Computed values

When one Mn atom adsorbed on the W(110) slab with an applied equibiaxial tensile strain of 3% is calculated with RPBE (remark: not checked against measurements; functionals disagree on its spin), the hopping diffusion barrier in the easiest direction is 0.337 eV.
We ran r2SCAN+rVV10 on a single Rh adatom on one layer of pseudomorphic Co on Rh(111) (remark: not checked against measurements; it's partly embedded in the top layer; the added element's arrangement is assumed) and found that its hopping diffusion barrier in the easiest direction is 0.176 eV.
We ran r2SCAN+rVV10 on a single Sn adatom on Hf(0001) (remark: this method missed its lab check on barriers; the slab's magnetism may be an artefact) and found that its hopping diffusion barrier in the easiest direction is 0.191 eV.
When a single adatom of Ta on a one-layer-thick WS₂ sheet is calculated with DFT (PBEsol) (remark: the same calculation in r2SCAN+rVV10 missed its lab check on barriers; a closer site of lower spin may have been missed; the adatom is metastable, as it's lower once it enters or rearranges the surface), the hopping diffusion barrier in the easiest direction is 0.863 eV.